DFT results

Task: estimate the r2SCAN+rVV10 result for monoclinic NpRb2I4Br2 (No. 12).
Answer: distance between the nearest neptunium and bromine atoms 2.74 Å, distance between the nearest neptunium and iodine atoms 3.00 Å and distance between the nearest rubidium and bromine atoms 3.47 Å

Q: What does DFT-r2SCAN give for monoclinic CoGd2Si2 (No. 12)?
A: The distance between the nearest cobalt and silicon atoms is 2.35 Å and the distance between the nearest gadolinium and silicon atoms is 2.91 Å.

Q: What does DFT-r2SCAN give for orthorhombic CoTiGe2 (No. 55)?
A: The distance between the nearest cobalt and germanium atoms is 2.35 Å and the distance between the nearest titanium and germanium atoms is 2.60 Å.

Task: estimate the r2SCAN+rVV10 result for monoclinic Rb6I2BrCl2 (No. 12).
Answer: distance between the nearest rubidium and chlorine atoms 3.30 Å, distance between the nearest rubidium and bromine atoms 3.41 Å and distance between the nearest rubidium and iodine atoms 3.59 Å

Q: What does DFT-r2SCAN give for monoclinic CuCa2TeO6 (No. 14)?
A: The distance between the nearest tellurium and oxygen atoms is 1.92 Å, the distance between the nearest copper and oxygen atoms is 1.93 Å and the distance between the nearest calcium and oxygen atoms is 2.34 Å.

Q: What does DFT-r2SCAN give for tetragonal Ga2FeTi (No. 123)?
A: The Ga–Ga nearest-neighbor distance is 2.72 Å and the distance between the nearest titanium and iron atoms is 2.72 Å.

Task: estimate the DFT-r2SCAN result for cubic CuNi3 (No. 221).
Answer: distance between the nearest nickel and copper atoms 2.47 Å and Ni–Ni nearest-neighbor distance 2.47 Å

Task: estimate the DFT-r2SCAN result for Ca2Pd5Cu2Ge (P4/mbm).
Answer: distance between the nearest palladium and copper atoms 2.51 Å, distance between the nearest calcium and copper atoms 2.68 Å and distance between the nearest palladium and germanium atoms 2.72 Å